First-principles data

## bare W(110) slab, dimethylbis(methylcyclopentadienyl)hafnium adsorbed on a full inhibitor layer of bis(dimethylamino)dimethylsilane (bound by SiMe2(NMe2)2 → SiC4H12N* + C2H6N*; 1.3 per nm²), less one molecule per cell,, 1.48 nm² of surface per supercell
r2SCAN+rVV10 results
remark: not checked against measurements; the inhibitors move aside, over an unknown barrier
molecular ΔE_ads (negative for binding): -1.94 eV

## amorphous HfO₂ surface with an OH density of 6.7 nm⁻², GaCl3 adsorbed on a full inhibitor layer of (dimethylamino)trimethylsilane (bound by SiMe3(NMe2) + H* → SiC3H9* + C2H7N; 2.5 per nm²), 1.19 nm² of surface per supercell
rev-vdW-DF2//r2SCAN+rVV10 results
remark: not checked against measurements; one patch of a glass that a learned potential made
molecular ΔE_ads (negative for binding): -1.55 eV

## bare Cu(111) slab, tricarbonyl(trimethylenemethane)ruthenium adsorbed on a full inhibitor layer of 1,3-diisopropylimidazol-2-ylidene (bound by IiPr → IiPr*; 1.3 per nm²), 1.48 nm² of surface per supercell
r2SCAN+rVV10 results
remark: not checked against measurements
molecular ΔE_ads (negative for binding): -0.48 eV

## bare TiN(100), MoO2Br2 adsorbed on a full inhibitor layer of acetic acid (bound by AcOH → C2H3O2* + ½ H2; 5.6 per nm²), less one molecule per cell,, 1.78 nm² cell
optB88-vdW//r2SCAN+rVV10 results
remark: not checked against measurements
molecular ΔE_ads (negative for binding): -2.53 eV

## wurtzite CoO(0001) with 5.7 bridging OH per nm² (a model of cobalt's native oxide), HfCl4 adsorbed on a full inhibitor layer of (dimethylamino)trimethylsilane (bound by SiMe3(NMe2) + H* → SiC3H9* + C2H7N; 2.8 per nm²), 1.40 nm² cell
rev-vdW-DF2//r2SCAN+rVV10 results
remark: not checked against measurements; this method nearly closes the oxide's gap
molecular ΔE_ads (negative for binding): -0.29 eV

## OCH₃-terminated α-cristobalite SiO₂(101) (4.9 OCH₃/nm²), tricarbonyl(trimethylenemethane)ruthenium adsorbed, 1.63 nm² of surface per supercell
rev-vdW-DF2//r2SCAN+rVV10 results
remark: not checked against measurements
molecular ΔE_ads (negative for binding): -0.42 eV

## bare Ru(0001) slab, H2 adsorbed on a full inhibitor layer of methanethiol (bound by MeSH → CH3S* + ½ H2; 6.3 per nm²), 1.57 nm² of surface per supercell
r2SCAN+rVV10 results
remark: this method missed its lab check on layers' densities and losses
molecular ΔE_ads (negative for binding): -0.09 eV

## Si₀.₅Ge₀.₅(100) with OH on the Si end and H on the Ge end of each dimer, placed on alternate sides of the row, MoO2Cl2 adsorbed on a full inhibitor layer of (dimethylamino)trimethylsilane (bound by SiMe3(NMe2) + H* → SiC3H9* + C2H7N; 3.3 per nm²), 1.22 nm² of surface per supercell
optB88-vdW//r2SCAN+rVV10 results
remark: not checked against measurements; one random arrangement of the alloy
molecular ΔE_ads (negative for binding): -0.54 eV

## bare Mo(110), MoCl5 adsorbed on a full inhibitor layer of octylphosphonic acid (bound by OctPO3H2 → PC8H18O3* + ½ H2; 5.9 per nm²), less one molecule per cell,, 1.54 nm² cell
r2SCAN+rVV10 results
remark: not checked against measurements; the adsorbed precursor is ionized, so this holds only at about one per cell; the reference layer relaxed to a lower form
molecular ΔE_ads (negative for binding): -1.61 eV

## pristine NiSi(010) in the Pnma setting, where b is the smallest lattice parameter, MoO2Cl2 adsorbed on a full inhibitor layer of butanethiol (bound by BuSH → C4H9S* + H*; 4.4 per nm²), less one molecule per cell,, 1.13 nm² of surface per supercell
r2SCAN+rVV10 results
remark: not checked against measurements; it binds more strongly between the inhibitors; the reference layer relaxed to a lower form; the slab has a lower form
molecular ΔE_ads (negative for binding): -0.69 eV